Calculated properties

Calculations on Sr16Bi7PdSc7HfO48 (space group #2) with r2SCANh yield a calculated band gap in the presence of spin-orbit coupling of 2.45 eV, a mass density of 6.46 g/cm³ and an energy above the convex hull of competing phases of 12 meV/atom.